r2SCAN with HSE06 band edges gives the point defect B_i in anatase TiO2 (in the growth that favours it most, with chemical potentials relative to the elements of -0.57 eV for B) (remark: a lower state may be missing; not checked against measurements) a formation energy (charge +3, Fermi level at VBM) of -9.78 eV and an energy of defect formation with the Fermi level at the gap centre of -4.34 eV.
r2SCAN ΔSCF on r2SCAN+rVV10 geometries predicts that a C atom (bonded to 3 H and N; C-N 1.47 Å; one of 6 alike) of intact adsorbed Ti(NMe2)4 on bare NiAl (110) substrate (coverage 1.08 per nm²) (remark: not checked against measurements) has a C 1s core-electron binding energy shift (ΔCEBE) referenced to C attached to 3 H and one N in gaseous Ti(N(CH3)2)4 after addition of the work function of the surface without adsorbates of -0.65 eV, an initial-state part of the C 1s shift (relative to C bonded to 3 H and N in gaseous Ti(NMe2)4, after adding the adsorbate-free surface's work function) of 1.33 eV and a final-state (screening) part of the C 1s shift (relative to C bonded to 3 H and N in gaseous Ti(NMe2)4, after adding the adsorbate-free surface's work function) of -1.98 eV.
r²SCAN predicts that a substitutional nitrogen impurity (N_O) in an amorphous oxide of In and Ga in the atomic ratio 1:2 (at an O site originally bonded to Ga at 1.94 Å, Ga at 1.97 Å, In at 2.19 Å, Fermi level at the conduction band minimum, against ½N2 and ½O2) (remark: a learned potential made the glass; not checked against measurements, and a related check on crystals missed; one site in one model) has a formation energy of the defect in the +1 charge state of 5.77 eV and a formation energy of the defect in the -1 charge state of 4.19 eV.
r2SCAN+rVV10 gives the reaction Ru(tmm)(CO)3 → C7H5O3Ru* + H* (by C-H scission; Ru(tmm)(CO)3 = tricarbonyl(trimethylenemethane)ruthenium) at a full inhibitor layer of aniline (bound by aniline → C6H6N* + ½ H2; 2.0 per nm²) on Co(0001) (clean surface) (1.47 nm² cell) (remark: the inhibitors move aside, over an unknown barrier) a Bader atomic charge of the Co atom taking part in the reaction, at the transition state of 0.07 e, a Bader atomic charge of the C atom taking part in the reaction, at the transition state of -0.45 e and a Bader atomic charge of the H atom taking part in the reaction, at the transition state of -0.09 e.
r²SCAN gives an N vacancy in the near-interface region of Si3N4 on polar-face Al0.25Ga0.75N (1.2 Å into the amorphous Si3N4 from interface 1, the metal face, (0001), of Al0.25Ga0.75N against Si3N4, total charge +2, reaction: H in the N vacancy → the vacancy + H on a nearby anion) (remark: one path at one site in one model; a higher saddle may be missing; more than one step, with one saddle converged; the products have a lower arrangement; only H's modes are counted, with one too many at the saddle; not checked against measurements) a zero-point energy correction to the forward activation energy, with hydrogen of 0.069 eV, a ΔE_ZPE‡ (forward, D) of 0.049 eV, a zero-point correction to the reverse barrier with hydrogen of -0.026 eV, a zero-point correction to the reverse barrier with deuterium of -0.019 eV, a ZPE correction to ΔE_rxn with ordinary hydrogen (protium) of 0.095 eV and a reaction ZPE change, products minus reactants, with D of 0.067 eV.
detailed balance with unit sticking on optB88-vdW//rev-vdW-DF2 predicts that Ni(CH2CHCH2)Cp adsorbed on Ni-terminated δ-Ni2Si(100) (axes b < a < c) (remark: the same calculation in rev-vdW-DF2 missed its lab check on binding energies) has a log10(k_d/s⁻¹) for desorption at 200 °C of -14.1, a log10(k_d/s⁻¹) for desorption at 300 °C of -8.4 and a log10(k_d/s⁻¹) for desorption at 400 °C of -4.4.
r2SCAN+rVV10 with HSE06 band edges gives Mo on Ge's site in cristobalite-like GeSe2 (I-42d) (in the growth that favours it most, with chemical potentials relative to the elements of -1.42 eV for Mo and -0.06 eV for Ge) (remark: not checked against measurements) an energy of defect formation with the Fermi level at the gap centre of 2.13 eV.
HSE06-D3(BJ)//r2SCAN+rVV10 gives the reaction O-H* + MoCl5 → O-MoCl4* + HCl at a full inhibitor layer of (dimethylamino)trimethylsilane (bound by SiMe3(NMe2) + H* → SiC3H9* + C2H7N; 2.8 per nm²), less one molecule per cell, on Cu2O(100) with 5.6 bridging OH per nm² (a model of copper's native oxide) (1.43 nm² cell) (remark: not checked against measurements) a ΔE, separated reactants → adsorbed products of -1.73 eV and an E(separated products) − E(separated reactants) of -1.36 eV.
ωB97M-V//ωB97X-D3(BJ) predicts that the gas-phase dissociative ionization e⁻ + Zn(MeCp) → Zn⁺ + MeCp + 2 e⁻ (remark: not checked against measurements) has a thermochemical onset at 0 K of 9.96 eV.
r²SCAN gives the point defect V_Si in sinoite (Si2N2O) (charge -4, atom: Si with 2 N at 1.59 to 1.77 Å and 2 O at 1.69 to 1.71 Å, part of the defect) a ground-state Bader charge of Si of 3.13 e and a change in Si Bader charge relative to the perfect crystal of 0.00 e.
rev-vdW-DF2 gives SiBrCl2 adsorbed on the Si-terminated (112) surface of tetragonal MoSi2 (remark: this method missed its lab check) a formation energy relative to HCl(g), SiH4(g), HBr(g) and H2(g) of -3.54 eV.
rev-vdW-DF2 gives the reaction O3* → O2* + O* on Ru(0001) precovered with 1.3 (EtCp) per nm² (1.59 nm² cell) (remark: this method missed its lab check on clean surfaces' barriers; no saddle, as the path falls straight to the products; a reactant or product has no intact minimum; further bonds break past the saddle) a highest energy on the proposed pathway, relative to the vapour-phase reactant of -3.63 eV.